First-principles data

At the HSE06 ΔSCF on r2SCAN geometries level, an interstitial Au atom in monoclinic HfO$_{2}$ (charge +1, atom: Au with 6 O at 2.07 to 2.60 Å and 4 Hf at 2.65 to 2.83 Å, part of the defect) (remark: such values missed their lab check, which had only other elements; the frozen core may make Au's shifts too large) shows an Au 4f XPS chemical shift vs. Au on the Hf site (q = -3) of 1.89 eV. According to r2SCAN ΔSCF, Au on Hf's site in HfZrO4 [Pc] (polar orthorhombic phase, Hf and Zr in alternate (001) planes, charge -1, atom: Au with 4 O at 2.00 to 2.08 Å, part of the defect) (remark: such values missed their lab check, which had only other elements; the frozen core may make Au's shifts too large) has an Au 4f XPS chemical shift vs. Au on the Hf site (q = -3) of 2.35 eV, an initial-state contribution to the Au 4f core-level shift relative to substitutional Au on the Hf site in charge state -3 of 2.82 eV and a final-state contribution to the Au 4f core-level shift relative to Au on the Hf site in charge state -3 of -0.47 eV. At the HSE06 ΔSCF on r2SCAN geometries level, Au on Al's site in alpha-Al2O3 [R-3c] (charge +2, atom: Au with 6 O at 1.98 to 2.00 Å, part of the defect) (remark: such values missed their lab check, which had only other elements; the frozen core may make Au's shifts too large) shows an Au 4f XPS chemical shift vs. Au on the Al site (q = -2) of 8.65 eV.